Task: estimate the DFT (PBE) result for Al3O4 (Imma).
Answer: formation energy per atom -2.53 eV per atom